{"formula": "dmap adsorbed on Al-terminated NiAl(100)", "case": "dmap: 1-dimethylamino-2-propoxide", "xc": "optB88-vdW//rev-vdW-DF2", "remark": "the same calculation in rev-vdW-DF2 missed its lab check", "ΔE_form (ref. CH4(g), H2O(g), NH3(g), H2(g)) [eV]": 1.63}
{"formula": "extra H atom at an interstitial site near the amorphous Al2O3/amorphous SiO2 interface", "case": "2.6 Å inside a-Al2O3 from interface 1, coordinated by 1 O (q = +1) or 2 Al (q = -1), EF = EV of a-Al2O3, H2 molecule reference", "xc": "HISS", "remark": "one site in one model; its depth differs with its charge; not checked against measurements", "defect formation energy in charge state -1 [eV]": 4.84}
{"formula": "C2H5 adsorbed on Ru(0001) precovered with 2.9 tmm per nm²", "case": "1.02 nm² cell, tmm: trimethylenemethane", "xc": "r2SCAN+rVV10//rev-vdW-DF2", "remark": "the same calculation in rev-vdW-DF2 missed its lab check on clean surfaces", "E_form using CH4 gas and H2 gas as references [eV]": 1.39, "E_ads − E_ads(clean surface), positive if weaker [eV]": 0.68}
{"formula": "Hf(NH3)I(ads) on HfN(100) with Hf/N termination", "xc": "RPBE//rev-vdW-DF2", "remark": "the same calculation in rev-vdW-DF2 missed its lab check", "E_f (vs. Hf(s), HI(g), NH3(g), H2(g)) [eV]": -1.18}
{"formula": "interstitial oxygen in amorphous indium gallium zinc oxide (In:Ga:Zn = 1:2:1)", "case": "at a site where it rests at charge 0 as a peroxide ion, with O bonded to Ga at 1.93 Å, Zn at 1.99 Å, and O bonded to Ga at 1.84 Å, Fermi level at the conduction band minimum, against ½O2", "xc": "DD-PBE0", "remark": "a learned potential made the glass; not checked against measurements, and a related check on crystals missed; a single hole may be bound too weakly; one site in one model", "formation energy in charge state -1 [eV]": -0.45}
{"formula": "CH3C on Al-terminated Ni2Al3(10-11)", "xc": "rev-vdW-DF2", "remark": "this method missed its lab check", "E_form using CH4 gas and H2 gas as references [eV]": 0.95}
{"formula": "CH2 adsorbed on Mo(110) precovered with 2.3 (EtCp) per nm²", "case": "1.75 nm² cell", "xc": "r2SCAN+rVV10//rev-vdW-DF2", "remark": "the same calculation in rev-vdW-DF2 missed its lab check on clean surfaces", "E_form using CH4 gas and H2 gas as references [eV]": 0.26}
{"formula": "interstitial O near the amorphous-SiO2-on-amorphous-InGaZnO4 interface (model 2)", "case": "depth of 5.2 Å in amorphous InGaZnO4 from interface 2, 1 O neighbor(s) in charge state +2, 1 Si and 2 Zn neighbor(s) in charge state -2, EF = E_VBM of a-InGaZnO4, referenced to molecular O2", "xc": "DFT-HSE06", "remark": "one site in one model; its depth differs with its charge; not checked against measurements", "defect formation energy in charge state +2 [eV]": -0.55, "defect formation energy in charge state +1 [eV]": 0.10, "defect formation energy in charge state -1 [eV]": 3.01, "defect formation energy in charge state -2 [eV]": 4.44}
{"formula": "SiH2CH3 adsorbate on Co/Si-terminated CoSi(100) with a preadsorbed iPr-amd density of 1.3 nm⁻²", "case": "1.56 nm² cell, iPr-amd: N,N'-diisopropylacetamidinate", "xc": "optB88-vdW//rev-vdW-DF2", "remark": "the same calculation in rev-vdW-DF2 missed its lab check on clean surfaces", "formation energy taking CH4(g), SiH4(g) and H2(g) as reference states [eV]": -0.96}
{"formula": "O vacancy near the interface of Hf0.5Zr0.5O2 on SiO2 on Si(001)", "case": "2.7 Å into the amorphous Hf0.5Zr0.5O2 from interface 2, the first interface of SiO2 with Hf0.5Zr0.5O2, at a site bonded to 1 Hf + 2 Zr, Fermi level at the VBM of Si, against O2 molecules", "xc": "HISS", "remark": "one site in one model; includes a wider rearrangement of the stack; not converged with the cell's size; a lower structure may be missing; not checked against measurements", "defect formation energy in charge state +2 [eV]": 4.80}
{"formula": "F-for-O substitution in amorphous Ga-Zn oxide with 1 Ga to every 1 Zn", "case": "site-averaged, Fermi level at the conduction band minimum (n-type limit), ½F2 and ½O2 references", "xc": "DFT-r2SCAN", "remark": "a learned potential made the glass; not checked against measurements", "formation energy in charge state +1 [eV]": -0.33}
{"formula": "SiH3SiHSiH3 at Ni-terminated Ni2Si(100) (δ phase, b < a < c axis convention) precovered by 5.7 CO per nm²", "case": "supercell area of 1.05 nm²", "xc": "r2SCAN+rVV10//rev-vdW-DF2", "remark": "the same calculation in rev-vdW-DF2 missed its lab check on clean surfaces; the layer rearranges into a higher form than its reference, and a lower one may exist; an adsorbate has partly split", "E_form using SiH4 gas and H2 gas as references [eV]": -1.92}
{"formula": "Al(CH3)2 adsorbed on Al-terminated RuAl(100) precovered with 2.5 Me-amd per nm²", "case": "1.61 nm² cell, Me-amd: N,N'-dimethylacetamidinate", "xc": "RPBE//rev-vdW-DF2", "remark": "the same calculation in rev-vdW-DF2 missed its lab check on clean surfaces", "formation energy relative to Al(s), CH4(g) and H2(g) [eV]": 2.53}
{"formula": "Al(Me-amd) adsorbed on Al/Cu-terminated θ-CuAl2(101)", "case": "Me-amd: N,N'-dimethylacetamidinate", "xc": "rev-vdW-DF2", "remark": "this method missed its lab check", "E_f (vs. Al(s), CH4(g), NH3(g), H2(g)) [eV]": 2.70}
{"formula": "interstitial O near the interface of HfO2/SiO2 on Si(001)", "case": "0.9 Å into the amorphous HfO2 from interface 2, the first interface of SiO2 with HfO2, bonded to 1 Hf + 1 O + 1 Si at charge 0, bonded to 1 Hf + 2 Si at charge -2, Fermi level at the VBM of Si, against O2 molecules", "xc": "DFT-HSE06", "remark": "one site in one model; includes a wider rearrangement of the stack; not converged with the cell's size; not checked against measurements", "defect formation energy in charge state 0 [eV]": 1.00}
{"formula": "H adatom on Al/Rh-terminated RhAl(110) pre-dosed with Al(CH3) at 4.0 nm⁻²", "case": "supercell area of 1.01 nm²", "xc": "optB88-vdW//rev-vdW-DF2", "remark": "the same calculation in rev-vdW-DF2 missed its lab check on clean surfaces", "formation energy with H2(g) as the reference state [eV]": -0.32, "E_ads − E_ads(clean surface), positive if weaker [eV]": 0.11}